Simulation summary

| Crystal | System | Functional | Remark | min. accepted H-bond length (H···A, donor N) [Å] | z − z(top heavy atom of the adsorbate-free surface) [Å] |
|---|---|---|---|---|---|
| NH-terminated TiN(111) (1 ML of NH on the sites of the next N layer) | Br atom (no bond to the surface; accepting 3 H bonds from N) of reacted HBr (split into Br (with no bond to the surface) and H (on N)), coverage 1.08 per nm² | r²SCAN+rVV10 | an idealized termination; other products may be lower | 2.25 | 2.8 |